Calculated properties

* SnHf2S2Se4 (C2): optB86b-vdW (remark: doubtful: the gap is so narrow that the bands may be crossed or inverted) calculated smallest direct gap 0.466 eV
* FeSn4 (I4/mmm): DFT (PBEsol) formation energy 0.0 eV/atom
* CdMnSe2 (Pmm2): DFT (PBEsol) (remark: not the ground state; without LO-TO splitting) highest zone-center phonon frequency 225 cm-1
* Ba2Sr4Ni2SO7 (P-1): hybrid DFT (HSE06) mean electron effective mass 1.32 m_e
* CaCd2O3 (P-3m1): DD-r2SCANH calculated band gap 2.8 eV
* ordered AuAlS1.5Se0.5 (C2): DFT (r2SCAN) (remark: without LO-TO splitting) highest zone-center phonon frequency 418 cm-1
* HfAgCu (I4mm): hybrid DFT (HSE06) bulk modulus 128 GPa
* HRhO2 (Pmn2_1): r2SCAN+D3(BJ) formation energy -0.9 eV/atom